[RPBE] H_1 on Ag(110) (remark: not checked against measurements): ΔE_ads from the free atom (negative = exothermic) = -1.896 eV
[r2SCAN+rVV10] isolated Pd adatom on single-layer hexagonal BN (remark: this method missed its lab check on metal adatoms): ΔE_ads from the free atom (negative = exothermic) = -1.292 eV
[HSE06+D3(BJ)//r2SCAN+rVV10] isolated Ga adatom on Cl-passivated Si(111) with one Cl per top-layer Si atom (remark: the same calculation in r2SCAN+rVV10 missed its lab check on metal adatoms; the program warned about an electronic state; may depend on the cell and k-mesh): ΔE_ads from the free atom (negative = exothermic) = -1.564 eV
[HSE06+D3(BJ)//r2SCAN+rVV10] isolated Ag atom adsorbed on 1L-MoS2 at +3% biaxial strain (remark: the same calculation in r2SCAN+rVV10 missed its lab check on metal adatoms): ΔE_ads from the free atom (negative = exothermic) = -1.038 eV
[RPBE] single Co adatom on S-covered Pt(111) (θ_S = 0.25 ML) (remark: the same calculation in r2SCAN+rVV10 missed its lab check on metal adatoms; the added element's arrangement is assumed): ΔE_ads from the free atom (negative = exothermic) = -2.792 eV
[DFT-PBEsol] isolated Ta adatom on Cu(110) under 3% biaxial tensile strain (remark: the same calculation in r2SCAN+rVV10 missed its lab check on metal adatoms; the adatom is metastable, as it's lower once it enters or rearranges the surface): ΔE_ads from the free atom (negative = exothermic) = -5.991 eV
[r2SCAN+rVV10] isolated Ir adatom on Au(111) under 1.5% biaxial tensile strain (remark: this method missed its lab check on metal adatoms; functionals disagree on its spin): ΔE_ads from the free atom (negative = exothermic) = -3.802 eV
[DFT-PBEsol] a single Ga adatom on monolayer WS2 (remark: the same calculation in r2SCAN+rVV10 missed its lab check on metal adatoms): ΔE_ads from the free atom (negative = exothermic) = -1.148 eV
[RPBE] S_1 on Rh(110) (remark: not checked against measurements): ΔE_ads from the free atom (negative = exothermic) = -4.992 eV
[r2SCAN+rVV10] Zr₁ on the siloxane-bridged α-quartz SiO2(0001) surface (remark: this method missed its lab check on metal adatoms): ΔE_ads from the free atom (negative = exothermic) = -0.445 eV
[r2SCAN+rVV10] one adsorbed Au atom on the bare (110) surface of RuAl (remark: this method missed its lab check on metal adatoms; the program warned about an electronic state; the slab's magnetism may be an artefact): ΔE_ads from the free atom (negative = exothermic) = -3.672 eV
[RPBE] a single Zr adatom on Ta(100) (remark: the same calculation in r2SCAN+rVV10 missed its lab check on metal adatoms; functionals disagree on its spin): ΔE_ads from the free atom (negative = exothermic) = -5.186 eV
[DFT-PBEsol] O on 1L 1T-PtSe2 (one adsorbed atom) (remark: not checked against measurements): ΔE_ads from the free atom (negative = exothermic) = -3.566 eV
[DFT-PBEsol] Mg_1 on Hf(0001) (remark: the same calculation in r2SCAN+rVV10 missed its lab check on metal adatoms): ΔE_ads from the free atom (negative = exothermic) = -2.061 eV
[rev-vdW-DF2] single palladium atom on the ruthenium (0001) surface covered by a full monolayer of hydrogen at fcc hollow sites (remark: the same calculation in r2SCAN+rVV10 missed its lab check on metal adatoms): ΔE_ads from the free atom (negative = exothermic) = -3.090 eV
[RPBE] one P atom adsorbed on bare NiSi(010) (Pnma, b < a and b < c) (remark: not checked against measurements; probably depends on the cell's size; the thin slab distorts; the surface is metastable, as it has a lower form): ΔE_ads from the free atom (negative = exothermic) = -4.170 eV